Simulation summary

Crystal & Case & Theory & Remark & Initial-state O 1s binding-energy shift (relative to its element's mean in the defect-free film) [eV] & Initial-state O 1s binding-energy shift (relative to the same atom without the defect) [eV] \\
\hline
amorphous InGaZnO4 (cooled at 3 K/ps) & O atom (bonded to 1 Ga and 2 Zn; 2.99 Å from the defect) at an O vacancy (charge 0; the missing O was bonded to 1 Ga and 3 Zn; nearest metals Ga at 1.6 Å, Zn at 1.8 Å, Zn at 1.8 Å, Zn at 3.1 Å and Ga at 3.4 Å) & r2SCAN & not checked against measurements; a learned potential made the glass; with the core hole its sign may differ & 0.10 & 0.22 \\